First-principles data

With LDA, we obtain for HfS (hafnium sulfide) in P63mc, No. 186 an energy difference ΔE with respect to the P-6m2 phase of 610.0 meV per atom.

With HSE06, we obtain for RuB (ruthenium boride) in I41md, No. 109 (remark: doubtful: it includes the strain energy of another functional's geometry) an energy difference ΔE with respect to the P-6m2 phase of 93.63 meV per atom.

With GFN1-xTB (tight binding), we obtain for ZrSe in P63mc an energy difference ΔE with respect to the P-6m2 phase of 14.03 meV per atom.

With HSE06, we obtain for ZrTe in Fm-3m (remark: doubtful: it includes the strain energy of another functional's geometry) an energy difference ΔE with respect to the P-6m2 phase of 506.4 meV per atom.